C on O's site next to Sr on Zr's site in monoclinic ZrO2 (P21/c) (in its lowest form at each charge) was studied in r2SCAN (remark: the supercell may bias an open shell's anisotropy; not checked against measurements), where its P$_{min}$ (q = -1, E$_{F}$ at VBM), lowest principal value of the elastic dipole tensor P$_{ij}$ (P > 0 for expansion) equals 11.6 eV, its middle of the three eigenvalues of the elastic dipole P, charge state q = -1, Fermi level pinned at the VBM, P > 0 for expansion equals 22.4 eV and its largest principal elastic dipole component, q = -1, Fermi level referenced to and set at the VBM (positive sign for lattice dilation) equals 30.3 eV.